{"formula": "MgTi5N6", "sg": "C2/m", "xc": "r²SCAN+DMFT at 600 K with no U on the anions", "optical spectral weight ratio SW_DMFT/SW_band (0.5 eV cutoff) [%]": 91, "DMFT luminous transmittance of a 10 nm thick metallic film [%]": 75, "solar absorptance α_s of a planar surface (DMFT) [%]": 40.7, "absorption coefficient at a wavelength of 5000 nm from dynamical mean-field theory [per μm]": 47.4, "reflectivity at 5000 nm (DMFT) [%]": 95, "energy gap of the paramagnetic phase in the DMFT optical-response calculation [eV]": 0.0}
{"formula": "Ti5TaN6", "sg": "C2/m", "xc": "r²SCAN+DMFT at 600 K with no U on the anions", "optical spectral weight ratio SW_DMFT/SW_band (0.5 eV cutoff) [%]": 90, "DMFT luminous transmittance of a 10 nm thick metallic film [%]": 63, "solar absorptance α_s of a planar surface (DMFT) [%]": 21.3, "absorption coefficient at a wavelength of 5000 nm from dynamical mean-field theory [per μm]": 75.5, "reflectivity at 5000 nm (DMFT) [%]": 97, "energy gap of the paramagnetic phase in the DMFT optical-response calculation [eV]": 0.0}
{"formula": "orthorhombic CaVO3", "sg": "Pnma", "xc": "r²SCAN+DMFT at 600 K with no U on the anions", "remark": "as a metal, which may be false", "optical spectral weight ratio SW_DMFT/SW_band (0.5 eV cutoff) [%]": 69, "DMFT luminous transmittance of a 10 nm thick metallic film [%]": 91, "solar absorptance α_s of the smooth metallic surface (DMFT) [%]": 70, "absorption coefficient at a wavelength of 633 nm from dynamical mean-field theory [per μm]": 4.0, "reflectivity at 633 nm (DMFT) [%]": 7, "E_g (paramagnetic, DMFT optics) [eV]": 0.0}